## Cs3 H5 Mn1 [I4/mcm, tetragonal]
DFT (r2SCAN) results
first-neighbor distance r(Mn–H): 1.77 Å
first-neighbor distance r(Cs–H): 3.06 Å

## K4 Te8 U1 Y3 [R-3m, rhombohedral]
r2SCAN+rVV10 results
first-neighbor distance r(Y–Te): 3.10 Å
first-neighbor distance r(U–Te): 3.17 Å
first-neighbor distance r(K–Te): 3.44 Å

## Ba2 Ga4 Pd3 Zn1 [P-4m2, tetragonal]
DFT (r2SCAN) results
first-neighbor distance r(Pd–Ga): 2.59 Å
first-neighbor distance r(Zn–Ga): 2.59 Å
first-neighbor distance r(Ba–Pd): 3.45 Å

## Ca4Pt2In5 [P2/m]
DFT (r2SCAN) results
first-neighbor distance r(Pt–In): 2.81 Å
first-neighbor distance r(Ca–Pt): 2.90 Å
smallest indium–indium separation d_min: 2.97 Å

## Ru1 Sc1 Sn1 [Cmcm, orthorhombic]
DFT (r2SCAN) results
first-neighbor distance r(Ru–Sn): 2.68 Å
first-neighbor distance r(Sc–Ru): 2.74 Å

## Fe1 Mn2 Ru1 [P4mm, tetragonal]
DFT (r2SCAN) results
first-neighbor distance r(Fe–Ru): 2.54 Å
first-neighbor distance r(Mn–Fe): 2.59 Å
smallest manganese–manganese separation d_min: 2.60 Å

## Mn1 Pd2 Sn1 [P4/mmm, tetragonal]
DFT (r2SCAN) results
first-neighbor distance r(Pd–Mn): 2.78 Å
first-neighbor distance r(Pd–Sn): 2.78 Å

## ordered Sc3In0.75Ga0.25 [P4/mmm, tetragonal]
DFT (r2SCAN) results
first-neighbor distance r(Sc–Ga): 3.11 Å
smallest scandium–scandium separation d_min: 3.11 Å
first-neighbor distance r(Sc–In): 3.18 Å

## Co2 Cu1 Ni5 [Immm, orthorhombic]
DFT (r2SCAN) results
first-neighbor distance r(Co–Ni): 2.32 Å
smallest copper–copper separation d_min: 2.43 Å

## F5 Na1 Sn2 [P42/nbc, tetragonal]
DFT (r2SCAN) results
first-neighbor distance r(Sn–F): 2.06 Å
first-neighbor distance r(Na–F): 2.22 Å

## Au1 Cs1 Te3 Y1 [Cmcm, orthorhombic]
r2SCAN+rVV10 results
first-neighbor distance r(Au–Te): 2.74 Å
first-neighbor distance r(Y–Te): 3.07 Å
first-neighbor distance r(Cs–Te): 3.79 Å

## Co1 Li4 O6 Si1 [C2, monoclinic]
r2SCAN+U results
first-neighbor distance r(Si–O): 1.78 Å
first-neighbor distance r(Co–O): 1.84 Å
first-neighbor distance r(Li–O): 1.97 Å

## Cr3 Li4 O16 Sn2 V3 [P1, triclinic]
r2SCAN+U results
first-neighbor distance r(Li–O): 1.80 Å
first-neighbor distance r(V–O): 1.85 Å
first-neighbor distance r(Cr–O): 1.96 Å
first-neighbor distance r(Sn–O): 2.03 Å

## Zr2TiNi2Pd2As4 [Pm]
DFT (r2SCAN) results
first-neighbor distance r(Ni–As): 2.36 Å
first-neighbor distance r(Pd–As): 2.51 Å
first-neighbor distance r(Ti–As): 2.56 Å
first-neighbor distance r(Zr–As): 2.75 Å

## Ag3 Au8 Sr1 [R3m, rhombohedral]
DFT (r2SCAN) results
smallest gold–gold separation d_min: 2.73 Å
smallest silver–silver separation d_min: 2.95 Å
first-neighbor distance r(Ag–Au): 3.00 Å
first-neighbor distance r(Sr–Au): 3.23 Å

## Ag3 Br2 I1 [Imm2, orthorhombic]
r2SCAN+rVV10 results
first-neighbor distance r(Ag–Br): 2.69 Å
first-neighbor distance r(Ag–I): 2.79 Å

## Al3 Au6 Ca1 [P1, triclinic]
DFT (r2SCAN) results
first-neighbor distance r(Au–Al): 2.48 Å
first-neighbor distance r(Ca–Au): 3.04 Å

## K2Zn2BiSb [P-6m2]
r2SCAN+rVV10 results
first-neighbor distance r(Zn–Bi): 2.64 Å
first-neighbor distance r(Zn–Sb): 2.64 Å
first-neighbor distance r(K–Zn): 3.69 Å

## Ge2 Ni2 Tb1 [I4/mmm, tetragonal]
DFT (r2SCAN) results
first-neighbor distance r(Ni–Ge): 2.34 Å
first-neighbor distance r(Tb–Ge): 3.13 Å

## Ni1 Ta2 Zn3 [P63/mmc, hexagonal]
DFT (r2SCAN) results
smallest zinc–zinc separation d_min: 2.45 Å
first-neighbor distance r(Ni–Zn): 2.46 Å
first-neighbor distance r(Ta–Zn): 2.86 Å

## Al1 Co2 Zn1 [P4/mmm, tetragonal]
DFT (r2SCAN) results
first-neighbor distance r(Co–Al): 2.47 Å
first-neighbor distance r(Co–Zn): 2.47 Å

## Ge4 Ni7 [P-6m2, hexagonal]
DFT (r2SCAN) results
first-neighbor distance r(Ni–Ge): 2.27 Å
smallest nickel–nickel separation d_min: 2.40 Å

## Au1 Fe4 Rh1 [F-43m, cubic]
DFT (r2SCAN) results
smallest iron–iron separation d_min: 2.39 Å
first-neighbor distance r(Fe–Au): 2.82 Å
first-neighbor distance r(Fe–Rh): 2.82 Å

## Cl6 Sn1 Zn2 [C2/c, monoclinic]
r2SCAN+rVV10 results
first-neighbor distance r(Zn–Cl): 2.26 Å
first-neighbor distance r(Sn–Cl): 2.61 Å

## Cl6 Cr1 Cs1 In2 [Pmn21, orthorhombic]
r2SCAN+U+rVV10 results
first-neighbor distance r(Cr–Cl): 2.35 Å
first-neighbor distance r(In–Cl): 2.93 Å
first-neighbor distance r(Cs–Cl): 3.50 Å

## MnNi3 [I4/mmm]
DFT (r2SCAN) results
first-neighbor distance r(Mn–Ni): 2.51 Å
smallest nickel–nickel separation d_min: 2.51 Å

## B1 Cu2 Pd6 [Fm-3m, cubic]
DFT (r2SCAN) results
first-neighbor distance r(Pd–B): 2.03 Å
first-neighbor distance r(Pd–Cu): 2.80 Å

## Fe5 O24 P6 V1 [P1, triclinic]
r2SCAN+U results
first-neighbor distance r(P–O): 1.50 Å
first-neighbor distance r(V–O): 1.86 Å
first-neighbor distance r(Fe–O): 1.90 Å

## Am2 Gd3 O10 [C2/m, monoclinic]
DFT (r2SCAN) results
first-neighbor distance r(Am–O): 2.18 Å
first-neighbor distance r(Gd–O): 2.36 Å

## La2CoAgC [P4/mmm]
DFT (r2SCAN) results
first-neighbor distance r(Co–C): 1.83 Å
first-neighbor distance r(La–C): 2.70 Å
first-neighbor distance r(La–Ag): 3.26 Å

## Ge3 Ta5 [I4/mcm, tetragonal]
DFT (r2SCAN) results
smallest germanium–germanium separation d_min: 2.55 Å
first-neighbor distance r(Ta–Ge): 2.58 Å

## Fe4 Pd1 Pt1 [F-43m, cubic]
DFT (r2SCAN) results
smallest iron–iron separation d_min: 2.39 Å
first-neighbor distance r(Fe–Pd): 2.81 Å
first-neighbor distance r(Fe–Pt): 2.81 Å